According to DFT (r2SCAN), neutral V_Y in YNaP2S6 [P-1] (40-atom cell, from the pure elements) has a ΔE<sub>f</sub> of 9.27 eV.
At the DFT (PBEsol) level, a neutral magnesium-site vacancy (site 1 of 3) in CsMg<sub>3</sub>CdAs<sub>3</sub> [Pmm2] (32-atom cell, chemical potentials of the pure elements) shows a ΔE<sub>f</sub> of 2.90 eV.
At the AM05 level, neutral Cu_i in IrCsS2 [P63/mmc] (32-atom cell, from the pure elements) (remark: doubtful: it includes the strain energy of another functional's geometry) shows a ΔE<sub>f</sub> of 2.77 eV.
According to PET-OMAD-S (machine-learned potential), a neutral lithium interstitial in Si<sub>7</sub>C<sub>5</sub> [Pm] (24-atom supercell, C-rich conditions) has a ΔE<sub>f</sub> of 0.50 eV.
According to DFT (LDA), neutral antisite tellurium on the selenium sublattice (site 2 of 3) in Pb<sub>4</sub>Sn<sub>2</sub>Se<sub>3</sub>Te<sub>3</sub> [P1] (24-atom cell, chemical potentials of the pure elements) (remark: doubtful: it includes the strain energy of another functional's geometry) has a ΔE<sub>f</sub> of 0.35 eV.
According to r2SCAN-L, a neutral chromium-site vacancy in V<sub>6</sub>CrGe [Pm-3] (32-atom cell, chemical potentials of the pure elements) (remark: doubtful: it includes the strain energy of another functional's geometry) has a ΔE<sub>f</sub> of 2.69 eV.
According to DFT (PBEsol), a neutral scandium-site vacancy (next to 3 In, 2 Sc and 3 Te) in Sc<sub>10</sub>In<sub>3</sub>Te<sub>3</sub> [P-62m] (32-atom cell, chemical potentials of the pure elements) has a ΔE<sub>f</sub> of 1.45 eV.
According to vdW-DF-C09, a neutral carbon interstitial in HfVAl<sub>2</sub> [P4/mmm] (32-atom cell, chemical potentials of the pure elements) (remark: doubtful: it includes the strain energy of another functional's geometry) has a ΔE<sub>f</sub> of -0.27 eV.
At the BEEF-vdW level, a neutral aluminum-site vacancy (5-fold site) in LaAl<sub>4</sub> [I4/mmm] (25-atom supercell, La-rich conditions) shows a ΔE<sub>f</sub> of -0.07 eV.
At the DFT (LDA) level, a neutral Bi vacancy in Ti5InBi2 [C2/c] (32-atom cell, from the pure elements) (remark: doubtful: it includes the strain energy of another functional's geometry) shows a ΔE<sub>f</sub> of 2.09 eV.
According to DFT (r2SCAN), a neutral Ag vacancy (site 1 of 3) in LaAg6Al6 [C2/m] (26-atom cell, from the pure elements) has a ΔE<sub>f</sub> of 0.67 eV.
According to WC, a neutral native magnesium interstitial in ordered Ba<sub>0.75</sub>Sr<sub>0.25</sub>Mg<sub>2</sub> [R3m] (48-atom cell, chemical potentials of the pure elements) (remark: doubtful: it includes the strain energy of another functional's geometry) has a ΔE<sub>f</sub> of 1.61 eV.